Simulation summary

| formula | system | theory | deformation energy of the surface [eV] | deformation energy of the adsorbate [eV] | interaction energy of the deformed adsorbate and surface [eV] | nonlocal dispersion term of the adsorption energy [eV] | zero-point energy change on adsorption [eV] | highest harmonic wavenumber of the adsorbate [cm-1] |
|---|---|---|---|---|---|---|---|---|
| N2O adsorbed on Si(111), with one Cl on each top Si atom | coverage 0.87 per nm², intact | r²SCAN+rVV10 | 0.00 | 0.00 | -0.15 | -0.10 | 0.01 | 2337 |